{"compound": "Be2ZnO3", "space_group": "Cmc21", "method": "r²SCAN, without spin-orbit coupling, over all directions", "me* [m0]": 0.46}
{"compound": "Li3Cu(C6H4O3N)4·4H2O", "space_group": "P1", "method": "r²SCAN+D4", "atomic volume [Å^3/atom]": 9.4}